Task: estimate the r2SCAN+rVV10 with HSE06 band edges result for an Ir3Si(001) (I4/mcm) contact to BiAlO3(11-20) (R3c) (remark: this method failed a lab check: a barrier's change between two metals on one substrate).
Answer: Schottky barrier height for electrons 0.803 eV and Schottky barrier height for holes 2.88 eV

Task: estimate the r2SCAN+rVV10 with HSE06 band edges result for ZrTe2/1L SnSe2 (remark: this method failed a lab check: a barrier's change between two contacts, against spectra).
Answer: Schottky barrier height for electrons 0.222 eV and Schottky barrier height for holes 1.21 eV

Q: What does r2SCAN+rVV10 with HSE06 band edges give for Pm-3m ZrIr3(110) on I4/mmm Bi2O2Se(103) (remark: this method failed a lab check: a barrier's change between two metals on one substrate)?
A: The Schottky barrier height for electrons is -0.222 eV and the Schottky barrier height for holes is 1.17 eV.

Task: estimate the r2SCAN+rVV10 with HSE06 band edges result for a Pd(110) (Fm-3m) contact to NaInSe2(10-14) (R-3m) (remark: this method failed a lab check: a barrier's change between two metals on one substrate).
Answer: Schottky barrier height for electrons 0.224 eV and Schottky barrier height for holes 1.56 eV

Task: estimate the r2SCAN+rVV10 with HSE06 band edges result for an YSi2(001) (I4_1/amd) contact to Sc2Se3(001) (Fddd) (remark: this method failed a lab check: a barrier's change between two metals on one substrate).
Answer: Schottky barrier height for electrons 0.322 eV and Schottky barrier height for holes 0.928 eV

Q: What does r2SCAN+rVV10 with HSE06 band edges give for a Nb3Pt(110) (Pm-3n) contact to KBiS2(10-14) (R-3m) (remark: this method failed a lab check: a barrier's change between two metals on one substrate)?
A: The Schottky barrier height for electrons is -0.645 eV and the Schottky barrier height for holes is 2.34 eV.

Task: estimate the r2SCAN+rVV10 with HSE06 band edges result for a ScAl3(110) (Pm-3m) contact to TiS3(001) (P2_1/m) (remark: this method failed a lab check: a barrier's change between two metals on one substrate).
Answer: Schottky barrier height for electrons 0.134 eV and Schottky barrier height for holes 0.952 eV

Q: What does r2SCAN with HSE06 band edges give for Ca on top of ZnS(110) (remark: this method failed a lab check: a barrier's change between two contacts on one III–V crystal; this method failed a lab check: a barrier's change between two nitrides or other such compounds on Si or Ge)?
A: The Schottky barrier height for electrons is 0.725 eV and the Schottky barrier height for holes is 2.63 eV.

Q: What does r2SCAN+rVV10 with HSE06 band edges give for an Al(110) (Fm-3m) contact to La2O2Se(0001) (P-3m1), lattice match 4 (remark: this method failed a lab check: a barrier's change between two metals on one substrate)?
A: The Schottky barrier height for electrons is 0.772 eV and the Schottky barrier height for holes is 2.49 eV.

Task: estimate the r2SCAN+rVV10 with HSE06 band edges result for a V3Si(110) (Pm-3n) contact to CdS(110) (F-43m) (remark: this method failed a lab check: a barrier's change between two metals on one substrate).
Answer: Schottky barrier height for electrons -0.128 eV and Schottky barrier height for holes 2.24 eV

Q: What does r2SCAN+rVV10 with HSE06 band edges give for an Au(100) (Fm-3m) contact to GaO2H(100) (Pnma) (remark: this method failed a lab check: a barrier's change between two metals on one substrate)?
A: The Schottky barrier height for electrons is 1.14 eV and the Schottky barrier height for holes is 4.38 eV.

Task: estimate the r2SCAN+rVV10 with HSE06 band edges result for a TiSi2(021) (Cmcm) contact to CaI2(0001) (P-3m1) (remark: this method failed a lab check: a barrier's change between two metals on one substrate).
Answer: Schottky barrier height for electrons 2.13 eV and Schottky barrier height for holes 2.15 eV

Task: estimate the r2SCAN+rVV10 with HSE06 band edges result for a TiN(100) (Fm-3m) contact to OsSb2(101) (Pnnm) (remark: this method failed a lab check: a barrier's change between two metals on one substrate).
Answer: Schottky barrier height for electrons 0.652 eV and Schottky barrier height for holes 0.233 eV

Task: estimate the r2SCAN+rVV10 with HSE06 band edges result for a TiAl(101) (P4/mmm) contact to Ag5SbS4(110) (Cmc2_1) (remark: this method failed a lab check: a barrier's change between two metals on one substrate).
Answer: Schottky barrier height for electrons 0.518 eV and Schottky barrier height for holes 0.962 eV

Q: What does r2SCAN+rVV10 with HSE06 band edges give for a Pt2Ge(11-21) (P-62m) contact to KAgO(101) (I4/mmm) (remark: this method failed a lab check: a barrier's change between two metals on one substrate)?
A: The Schottky barrier height for electrons is 1.72 eV and the Schottky barrier height for holes is 1.24 eV.

Q: What does r2SCAN with HSE06 band edges give for Cu on top of AlAs(110) (remark: this method failed a lab check: a barrier's change between two contacts on one III–V crystal; this method failed a lab check: a barrier's change between two nitrides or other such compounds on Si or Ge)?
A: The Schottky barrier height for electrons is 0.778 eV and the Schottky barrier height for holes is 1.21 eV.